Computed values

Formula, Case, Method, Remark, Reactive adsorption energy relative to the gas-phase molecule (negative = exothermic) [eV]
"3-hexyne adsorbed on Si(100)-(2×1), with one OH and one H on each dimer, and every OH on the same side of the row", "coverage 0.85 per nm², reacted: 2 of its C on 1 Si, inserted into a surface bond, and in the surface 1 Si-Si bond opened", ωB97M-V//r2SCAN+rVV10, not checked against measurements; other products may be lower, -1.97
Ta(NMe2)5 adsorbed on bare β-Ga2O3(010), "coverage 0.73 per nm², reacted: split into TaC8H24N4 (on Ga and O) and C2H6N (on Ga), 1 Ta-N bond opened", r2SCAN+rVV10, "not checked against measurements; the surface is metastable, as it has a lower form; other products may be lower", -5.59
SiHMe3 adsorbed on bare α-Al2O3(0001), "coverage 0.73 per nm², reacted: split into SiC2H7 (on Al and O) and CH3 (on Al), 1 Si-C bond opened", r2SCAN+rVV10, not checked against measurements; other products may be lower, -1.24
atomic F adsorbed on amorphous SiO2 with 4.1 Si-CH3 per nm², "coverage 0.69 per nm², reacted: on 1 Si, CH3 came loose from the slab, and in the surface 1 Si-C bond opened", r2SCAN+rVV10, "not checked against measurements; one small patch, and a learned potential made the glass; other products may be lower", -3.26
"Al(NMe2)3 adsorbed on hydroxylated anatase TiO2(001), with 4.7 terminal OH per nm²", "coverage 0.78 per nm², reacted: AlC6H20N3 (with H2 from the surface, on O)", ωB97M-V//r2SCAN+rVV10, "not checked against measurements; the real surface's reconstruction is left out; counts from the monomer, though the vapour can be largely dimers; other products may be lower", -3.48
"SiHCl3 adsorbate on an unpassivated Si0.5Ge0.5(100) substrate, p(2×2) buckled-dimer reconstruction", "coverage 0.82 per nm², reacted: split into SiHCl2 (on Ge) and Cl (on Si), 1 Si-Cl bond opened", rev-vdW-DF2//r2SCAN+rVV10, the same calculation in r2SCAN+rVV10 missed its lab check; one random arrangement of the alloy; other products may be lower, -1.85